Within DFT (PBEsol), tetragonal AlCo2Ta(110) in P4/mmm, no. 123 (3.9 Å film) is found to have a work function of 4.4 eV.
Within DFT (r2SCAN), orthorhombic Fe2MoB4(001) in Immm, no. 71 (12.5 Å film) (remark: doubtful) is found to have a work function of 4.4 eV.